DFT results

HfGeO4 (P4/nbm), (100) surface, 12.7 Å film / r²SCAN / electron affinity: 3.57 eV
LaNiO6I(11-20) surface (P312, trigonal), 5.2 Å film / HSE06 / electron affinity: 4.76 eV